Computed values

OH-terminated amorphous SiO₂ (4.1 OH nm⁻²), reaction O-[C3H9Si]* + Y(MeCp)3 → O-Y(MeCp)2* + [C3H9Si]MeCp (Y(MeCp)3 = tris(methylcyclopentadienyl)yttrium) at a full inhibitor layer of (dimethylamino)trimethylsilane (bound by SiMe3(NMe2) + H* → SiC3H9* + C2H7N; 2.8 per nm²), less one molecule per cell,, simulation cell cross-section 1.45 nm²
functional: ωB97M-V//r²SCAN+rVV10
remark: not checked against measurements; a higher saddle may lie on the way; from a constrained structure, not a true saddle; one patch of a glass that a learned potential made; the slab has a lower form
energy of the transition state with respect to the separated reactants: 2.41 eV
activation energy from the adsorbed state: 3.48 eV

OH-terminated amorphous HfO₂ (6.7 OH nm⁻²), reaction O-H* + HfCl4 → O-HfCl3* + HCl at a full inhibitor layer of 1,3-dimethylimidazol-2-ylidene (bound by IMe + H* → C5H9N2*; 0.8 per nm²), simulation cell cross-section 1.19 nm²
functional: r²SCAN+rVV10
remark: not checked against measurements; from a constrained structure, not a true saddle; one patch of a glass that a learned potential made; the products lie above the transition state
energy of the transition state with respect to the separated reactants: -1.86 eV
increase in TS energy caused by the inhibitor, relative to the uninhibited surface, each at its best site: -0.22 eV

bare Cu(111), reaction [C4H7O2]* + Ru(tmm)(CO)3 → [C4H7O2]Ru(tmm)(CO)2* + CO (Ru(tmm)(CO)3 = tricarbonyl(trimethylenemethane)ruthenium) at a full inhibitor layer of butanoic acid (bound by nPrCOOH → C4H7O2* + ½ H2; 6.1 per nm²), less one molecule per cell,, 1.48 nm² cell
functional: rev-vdW-DF2//r²SCAN+rVV10
remark: not checked against measurements; an unconfirmed saddle
energy of the transition state with respect to the separated reactants: 2.18 eV
activation energy from the adsorbed state: 2.50 eV

bare (110) face of tungsten, reaction Hf(NMe2)4 → C8H23HfN4* + H* (by C-H scission; Hf(NMe2)4 = tetrakis(dimethylamido)hafnium) at a full inhibitor layer of butanethiol (bound by BuSH → C4H9S* + ½ H2; 6.1 per nm²), simulation cell cross-section 1.48 nm²
functional: optB88-vdW//r²SCAN+rVV10
remark: not checked against measurements; from a constrained structure, not a true saddle
energy of the transition state with respect to the separated reactants: 6.67 eV
activation energy from the adsorbed state: 7.34 eV
increase in TS energy caused by the inhibitor, relative to the uninhibited surface, each at its best site: 9.59 eV

clean TiN(100) surface, reaction MoO2Cl2 → MoO2Cl2* (between the inhibitors) at a full inhibitor layer of butylsilane (bound by SiH3(nBu) → SiC4H11* + ½ H2; 5.6 per nm²), simulation cell cross-section 1.78 nm²
functional: optB88-vdW//r²SCAN+rVV10
remark: not checked against measurements; the reference layer relaxed to a lower form; the top may be a constrained point on the way into the layer
energy of the transition state with respect to the separated reactants: 2.70 eV
activation energy from the adsorbed state: 3.08 eV

NH₂/NH-terminated amorphous Si₃N₄ (4.3 NH₂/nm², 4.3 NH/nm²), reaction N-H* + MoO2Cl2 → N-MoO2Cl* + HCl at a full inhibitor layer of octylphosphonic acid (bound by OctPO3H2 + NH2* → PC8H18O3* + NH3; 4.3 per nm²), less one molecule per cell,, simulation cell cross-section 1.16 nm²
functional: r²SCAN+rVV10
remark: not checked against measurements; an unconfirmed saddle; its edge-sharing tetrahedra may be unusually reactive; one patch of a glass that a learned potential made; the reference layer relaxed to a lower form; the slab has a lower form
energy of the transition state with respect to the separated reactants: 0.80 eV
activation energy from the adsorbed state: 1.35 eV

bare (110) face of molybdenum, reaction MoCl5 → MoCl4* + Cl* at a full inhibitor layer of phenylphosphonic acid (bound by PhPO3H2 → PC6H6O3* + ½ H2; 2.0 per nm²), simulation cell cross-section 1.54 nm²
functional: r²SCAN+rVV10
remark: not checked against measurements; from a constrained structure, not a true saddle; the inhibitors move aside, over an unknown barrier
energy of the transition state with respect to the separated reactants: -1.57 eV

rutile SnO₂(110), hydroxylated (terminal OH: 4.7 nm⁻², bridging OH: 4.7 nm⁻²), reaction O-[C3H9Si]* + MoO2Cl2 → O-MoOCl2(O[C3H9Si])* at a full inhibitor layer of (dimethylamino)trimethylsilane (bound by SiMe3(NMe2) + H* → SiC3H9* + C2H7N; 2.3 per nm²), less one molecule per cell,, simulation cell cross-section 1.29 nm²
functional: optB88-vdW//r²SCAN+rVV10
remark: not checked against measurements; a structure isn't fully relaxed; from a constrained structure, not a true saddle; sensitive to the slab's thickness
energy of the transition state with respect to the separated reactants: 0.90 eV
activation energy from the adsorbed state: 1.74 eV

bare Ru(0001), reaction C8H18O3P* + H2O → OctPO3H2 + OH* at a full inhibitor layer of octylphosphonic acid (bound by OctPO3H2 → PC8H18O3* + ½ H2; 5.7 per nm²), 1.57 nm² cell
functional: rev-vdW-DF2//r²SCAN+rVV10
remark: r2SCAN+rVV10 missed its lab check on layers' densities and losses; a higher saddle may lie on the way; other bonds change too
energy of the transition state with respect to the separated reactants: 2.42 eV

hydroxylated monoclinic ZrO₂ (1̄11) surface with a bridging OH density of 4.5 nm⁻², reaction O-H* + Ru(acac)3 → O-Ru(acac)2* + Hacac (Ru(acac)3 = tris(acetylacetonato)ruthenium), simulation cell cross-section 1.33 nm²
functional: r²SCAN+rVV10
remark: this method missed its lab check on barriers; crowded by its periodic images
energy of the transition state with respect to the separated reactants: -0.50 eV